We ran G0W0@ωB97X-D3(BJ)//ωB97X-D3(BJ) on gaseous Htfac (name: trifluoroacetylacetone (enol)) and found that its ionization energy of occupied level 7, counted from the highest, degenerate levels grouped is 15.1 eV, its ionization energy of occupied level 8, counted from the highest, degenerate levels grouped is 15.5 eV, its ionization energy of occupied level 9, counted from the highest, degenerate levels grouped is 15.8 eV, its ionization energy of occupied level 10, counted from the highest, degenerate levels grouped is 16.1 eV, its ionization energy of occupied level 11, counted from the highest, degenerate levels grouped is 17.0 eV and its ionization energy of occupied level 12, counted from the highest, degenerate levels grouped is 17.0 eV.
When gaseous C2F3Cl (name: chlorotrifluoroethylene) is calculated with G0W0@ωB97X-D3(BJ)//ωB97X-D3(BJ), the ionization energy of occupied level 7, counted from the highest, degenerate levels grouped is 17.4 eV, the ionization energy of occupied level 8, counted from the highest, degenerate levels grouped is 18.0 eV and the ionization energy of occupied level 9, counted from the highest, degenerate levels grouped is 19.0 eV.
When gaseous InMe(Me-amd) (name: (N,N'-dimethylacetamidinato)(methyl)indium) is calculated with G0W0@ωB97X-D3(BJ)//ωB97X-D3(BJ) (remark: not checked against measurements), the ionization energy of occupied level 7, counted from the highest, degenerate levels grouped is 11.7 eV, the ionization energy of occupied level 8, counted from the highest, degenerate levels grouped is 12.2 eV, the ionization energy of occupied level 9, counted from the highest, degenerate levels grouped is 13.4 eV, the ionization energy of occupied level 10, counted from the highest, degenerate levels grouped is 13.6 eV, the ionization energy of occupied level 11, counted from the highest, degenerate levels grouped is 14.0 eV and the ionization energy of occupied level 12, counted from the highest, degenerate levels grouped is 14.4 eV.
When gaseous Mo(CO)3(PH3) (name: tricarbonyl(phosphine)molybdenum) is calculated with G0W0@ωB97X-D3(BJ)//ωB97X-D3(BJ) (remark: not checked against measurements), the ionization energy of occupied level 7, counted from the highest, degenerate levels grouped is 14.3 eV, the ionization energy of occupied level 8, counted from the highest, degenerate levels grouped is 14.6 eV, the ionization energy of occupied level 9, counted from the highest, degenerate levels grouped is 14.7 eV, the ionization energy of occupied level 10, counted from the highest, degenerate levels grouped is 15.1 eV, the ionization energy of occupied level 11, counted from the highest, degenerate levels grouped is 17.6 eV and the ionization energy of occupied level 12, counted from the highest, degenerate levels grouped is 18.1 eV.